Calculated properties

[r2SCAN] triclinic Sc3Mn8Al in P1, no. 1: formation enthalpy = -0.12 eV/atom
[r2SCAN] monoclinic La3IrGa in C2/m, no. 12: formation enthalpy = -0.59 eV/atom
[r2SCAN] tetragonal Ti4NbGa3 in I4/mcm, no. 140: formation enthalpy = -0.49 eV/atom
[r2SCAN] cubic Ti6PtSn in Pm-3, no. 200: formation enthalpy = -0.49 eV/atom